Crystal; Space group; Functional; Calculated band gap E_g [eV]
CsFe₂O₄; P6̄2c; r2SCAN; 0.28
Cs₂V₂HF₅; Amm2; HSE06; 4.04
K₃AlF₆; Fm3̄m; HSE06; 8.55
Sr2GeP4; I-42d; G0W0 with spin-orbit coupling; 1.46